First-principles data

DFT (r2SCAN) run on Ta2AlC [P63/mmc, #194], Ca incorporated on the Al sublattice finished: magnetic moment of Ca = 0 μB, relaxation volume = 10.9 Å³, shortest Ca-Ta distance = 2.94 Å, shortest Ca-Al distance = 3.08 Å